Computed values

According to DFT (PBEsol), the band of the Si-O stretch of O bonded to Hf and Si (mixed with the Hf-O stretch of O bonded to Hf and Si; one mode per cell) at the reacting site before the step Hf-O-H* + HfCl4 → Hf-O-HfCl3* + HCl (earlier: HfCl4 binds at O-H and loses Cl as HCl, then H2O replaces the grafted group's Cl with OH, releasing HCl (three times)) on α-cristobalite SiO2(101) surface with 4.9 single silanol groups per nm² (1.6 nm² cell) (remark: not checked against measurements) has an IR intensity per cell from the dynamic dipole normal to the surface of 250 km/mol.